DFT results

## rhodium impurity at the (10-12)[1-210] symmetric tilt boundary in hexagonal close-packed ruthenium, 1 solute atom per 0.69 nm²
RPBE results
remark: the same calculation in r2SCAN missed its lab check
solute segregation energy to the lowest-energy site from a substitutional site in bulk Ru (negative if bound): -0.09 eV